Computed values

the gas-phase reaction SnF3Cl → SnF2Cl + F | ωB97M-V//PBE0-D3(BJ) | BDE at 298 K 446.9 kJ mol⁻¹ | reaction free energy at 298 K and 1 bar 403 kJ mol⁻¹ | reaction free energy at 500 K and 1 bar 372 kJ mol⁻¹ | reaction free energy at 700 K and 1 bar 342 kJ mol⁻¹
gas-phase reaction SiMe2(NMe2)2 → SiMe2(NMe2) + NMe2 | ωB97M(2)//PBE0-D3(BJ) (remark: not checked against measurements) | BDE at 298 K 407.1 kJ mol⁻¹
gas-phase reaction ReCl6 → ReCl5 + Cl | r2SCAN-D4//PBE0-D3(BJ) (remark: spin-orbit coupling is treated only roughly) | BDE at 298 K 168.2 kJ mol⁻¹
gas-phase reaction GeMe3(iPr) → GeMe3 + iPr | CCSD(T)//PBE0-D3(BJ) | BDE at 298 K 316.8 kJ mol⁻¹
gas-phase reaction Hf(nBu)Cl3 → HfCl3 + nBu | ωB97M(2)//PBE0-D3(BJ) (remark: not checked against measurements) | BDE at 298 K 312.0 kJ mol⁻¹
the gas-phase reaction TeH(OtBu) → TeH + OtBu | ωB97M(2)//PBE0-D3(BJ) (remark: not checked against measurements; spin-orbit coupling is treated only roughly) | BDE at 298 K 213.2 kJ mol⁻¹
gas-phase reaction Ge(NMe2)2(OH)2 → Ge(NMe2)2(OH) + OH | PBE0-D3(BJ) (remark: not checked against measurements) | BDE at 298 K 412.5 kJ mol⁻¹ | reaction entropy change at 298 K, 1 bar 161 J/(mol K)
gas-phase reaction CuCp(NH3) → CuCp + NH3 | ωB97M-V//PBE0-D3(BJ) (remark: this method missed its lab check) | BDE at 298 K 137.0 kJ mol⁻¹ | reaction free energy at 298 K and 1 bar 107 kJ mol⁻¹ | reaction free energy at 500 K and 1 bar 84 kJ mol⁻¹ | reaction free energy at 700 K and 1 bar 61 kJ mol⁻¹
gas-phase reaction SnCl3(NSi2H6) → SnCl3 + NSi2H6, NSi2H6: disilylamido | ωB97M(2)//PBE0-D3(BJ) (remark: not checked against measurements) | BDE at 298 K 339.9 kJ mol⁻¹
the gas-phase reaction Ta(NH2)5 → Ta(NH2)4 + NH2 | r2SCAN-D4//PBE0-D3(BJ) (remark: not checked against measurements) | BDE at 298 K 342.5 kJ mol⁻¹
the gas-phase reaction GaMe2(SMe) → GaMe2 + SMe | CCSD(T)//PBE0-D3(BJ) (remark: not checked against measurements) | BDE at 298 K 352.3 kJ mol⁻¹
the gas-phase reaction SeCl(NEt2) → SeCl + NEt2 | ωB97M-V//PBE0-D3(BJ) (remark: not checked against measurements) | BDE at 298 K 221.9 kJ mol⁻¹ | reaction free energy at 298 K and 1 bar 171 kJ mol⁻¹ | reaction free energy at 500 K and 1 bar 135 kJ mol⁻¹ | reaction free energy at 700 K and 1 bar 99 kJ mol⁻¹
the gas-phase reaction AuBr → Au + Br | r2SCAN-D4//PBE0-D3(BJ) (remark: not checked against measurements) | BDE at 298 K 266.6 kJ mol⁻¹
gas-phase reaction In(vinyl)Cl2 → InCl2 + vinyl | CCSD(T)//PBE0-D3(BJ) (remark: not checked against measurements) | BDE at 298 K 292.9 kJ mol⁻¹
gas-phase reaction Ga(NMe2)2(OH) → Ga(NMe2)(OH) + NMe2 | ωB97M(2)//PBE0-D3(BJ) (remark: not checked against measurements) | BDE at 298 K 307.0 kJ mol⁻¹
gas-phase reaction In(NEtMe) → In + NEtMe | CCSD(T)//PBE0-D3(BJ) (remark: not checked against measurements; spin-orbit coupling is treated only roughly) | BDE at 298 K 246.7 kJ mol⁻¹
gas-phase reaction Ti(OMe)4(NHMe2) → Ti(OMe)4 + HNMe2 | PBE0-D3(BJ) (remark: not checked against measurements) | BDE at 298 K 55.1 kJ mol⁻¹ | reaction entropy change at 298 K, 1 bar 180 J/(mol K)
the gas-phase reaction ZnCl2(NMe3) → ZnCl2 + NMe3 | ωB97M(2)//PBE0-D3(BJ) (remark: not checked against measurements) | BDE at 298 K 107.0 kJ mol⁻¹
the gas-phase reaction HfF4(NH2Me) → HfF4 + MeNH2 | CCSD(T)//PBE0-D3(BJ) (remark: not checked against measurements) | BDE at 298 K 112.3 kJ mol⁻¹
the gas-phase reaction Sc(hfac)3 → Sc(hfac)2 + hfac, hfac: hexafluoroacetylacetonato | ωB97M(2)//PBE0-D3(BJ) (remark: not checked against measurements; the functionals disagree widely) | BDE at 298 K 480.8 kJ mol⁻¹
the gas-phase reaction Cd(NEt2)2 → Cd(NEt2) + NEt2 | CCSD(T)//PBE0-D3(BJ) (remark: not checked against measurements; a large T1 diagnostic; the program warned about an electronic state) | BDE at 298 K 257.0 kJ mol⁻¹
gas-phase reaction CoCl2(NHMe2) → CoCl2 + HNMe2 | PBE0-D3(BJ) (remark: this method missed its lab check) | BDE at 298 K 122.7 kJ mol⁻¹ | reaction entropy change at 298 K, 1 bar 140 J/(mol K)
gas-phase reaction CuCl(PMe3) → CuCl + PMe3 | r2SCAN-D4//PBE0-D3(BJ) (remark: this method missed its lab check) | BDE at 298 K 250.0 kJ mol⁻¹
gas-phase reaction TeF → Te + F | r2SCAN-D4//PBE0-D3(BJ) (remark: spin-orbit coupling is treated only roughly) | BDE at 298 K 347.2 kJ mol⁻¹